Cd3ZnS2Te2 in R3m, +1% biaxial strain in the (0001) plane / TASK / theoretical direct band gap 1.446 eV
tetragonal NaCu2VS4 in P-42m, +1.2% axial strain in the [110] direction / DFT (PBEsol) (remark: doubtful) / orientationally averaged effective hole mass (harmonic average) 0.798 m_0
tetragonal ZrSiS4 in I41/a / LAK / theoretical direct band gap 1.519 eV
tetragonal BaMgMnO4 in I4mm / DFT (r2SCAN) (remark: doubtful) / CBM effective mass 0.45 m_0